{"formula": "Mo12Al3Si", "sg": "Pmmm, #47", "xc": "r2SCAN meta-GGA", "plasma frequency ω_p [eV]": 4.31, "root mean square (RMS) electron velocity on the Fermi surface [×10⁵ m/s]": 4.59, "λ × ρ_0 [×10⁻¹⁶ Ω m²]": 13.0, "minimum plasma energy ħω_p [eV]": 3.95, "max. plasma freq. [eV]": 4.48, "resistivity scaling figure of merit ρλ for the best axis [×10⁻¹⁶ Ω m²]": 11.9}
{"formula": "TiMnAs", "sg": "Pnma, #62", "xc": "r2SCAN meta-GGA", "number of electrons in occupied 4p states per As atom": 4.0, "DOS-weighted average of E − E_F over occupied As 4p states [eV]": -4.84}
{"formula": "La2NCl2F", "sg": "Ibam, #72", "xc": "r2SCAN meta-GGA", "electron effective mass for density of states calculations [mₑ]": 0.75, "conduction band effective density of states N_c at 300 K [per cm³]": 1.6e+19, "ΔE to next CB [eV]": 0.89, "hole effective mass m_h* [mₑ]": 2.7, "valence-band density-of-states effective mass [mₑ]": 7.1, "effective density of states in the valence band at 300 K [per cm³]": 4.7e+20}
{"formula": "LiCuO", "sg": "I4/mmm, #139", "xc": "r2SCAN meta-GGA", "number of electrons in occupied 3d states per Cu atom": 9.6, "copper 3d band centre (filled states only, valence band top at zero) [eV]": -2.05, "number of electrons in occupied 2p states per O atom": 5.3, "oxygen 2p band centre (filled states only, valence band top at zero) [eV]": -4.49}